Simulation summary

With LAK with a full core hole on r2SCAN geometries, we obtain for an O atom (neighbours In at 2.02 Å (which has 5 O), In at 2.04 Å (5 O), In at 2.15 Å (4 O); 3.19 Å from the defect) at an O vacancy (charge 0; the missing O was bonded to 2 In and 1 Ga; nearest metals In at 1.7 Å, In at 1.8 Å, Ga at 2.2 Å, In at 3.6 Å and Zn at 3.8 Å) in amorphous multicomponent oxide with In, Ga and Zn cations in a mole ratio of 10:1:1 (broadened by 1 eV, energy scale aligned to the experimental peak of ZnO) (remark: not checked against measurements; a learned potential made the glass; it may ionize in a larger cell) a maximum cross-section σ_max of the 1st of 4 O K-edge absorption peaks of 0.84 Mb, a σ_peak (O K-edge, 2nd of 4 peaks) of 0.60 Mb, an absolute height of the 3rd of 4 oxygen K-edge absorption peaks of 0.62 Mb and an O K-edge XAS peak cross-section (peak 4 of 4) of 0.42 Mb.